At the r²SCAN+rVV10 and HSE06 level, C₆H₈MnO₄S₂ (No. 18) shows a wavenumber of the highest-lying longitudinal polar phonon of 3093 cm⁻¹. At the r²SCAN+rVV10 and HSE06 level, C₄H₈Cl₂CoO₂ (No. 15) shows a wavenumber of the highest-lying longitudinal polar phonon of 3128 cm⁻¹.